Calculated properties

1. Si(100)-(2×1), with one H on each dimer atom, band of the wag of CH2 bonded to C and N (mixed with the umbrella of CH3 bonded to C; one mode per cell) at the reacting site after the step Si-H* + Hf(NEtMe)4 → Si-NEtMe* + HfH(NEtMe)3, 1.2 nm² cell: r2SCAN+rVV10 (remark: the product may have lower forms) harmonic wavenumber 1374 cm-1